Simulation summary

slab model of the tetragonal ZrO₂ (110) surface (P42/nmc, free-standing, 6 cation layers), orientation given for a 3.6 × 3.6 × 5.2 Å bulk cell, each surface carrying 2 adsorbed H₂O per 26 Å²; r2SCAN+rVV10 (remark: the same calculation in HSE06 missed its lab check; sensitive to the arrangement of H; the k-mesh can miss a band edge); IP (bulk VBM, average of both sides): 6.09 eV
free-standing HfO₂ slab (parent phase: polar orthorhombic Pca21, orientation: (100), cation layers: 6), polar direction c, surface excess of 2 O per 25 Å² on each side, as peroxo species; one-shot HSE06 on r2SCAN+rVV10 orbitals and geometries (remark: this method missed its lab check; the k-mesh can miss a band edge); IP (bulk VBM, average of both sides): 9.89 eV
free-standing Hf₀.₅Zr₀.₅O₂ slab (parent phase: polar orthorhombic Pca21, orientation: (110), cation layers: 8), polar axis: c, ordering: alternate Hf and Zr planes, adsorbate loading per face: 1 HCl per 37 Å²; r2SCAN+rVV10 (remark: the same calculation in HSE06 missed its lab check; sensitive to the arrangement of H; the k-mesh can miss a band edge); IP (bulk VBM, average of both sides): 8.11 eV